Computed values

wurtzite AlN, Y_Al-Ca_Al pair, charge +1, spin 1, about Cs symmetry, nucleus: Al with 4 N at 1.85 to 1.90 Å, 1.9 Å from the atom with the most spin, mean of 2 alike / HSE06 / quadrupole coupling eQVzz/h of ²⁷Al: 6.62 MHz / field-gradient asymmetry η: 0.65 / net spin on the atom (in its Voronoi cell): -0.005 electrons / net s spin on the atom (in its PAW sphere): -0.003 electrons / net p spin on the atom (in its PAW sphere): -0.006 electrons / net d spin on the atom (in its PAW sphere): 0.003 electrons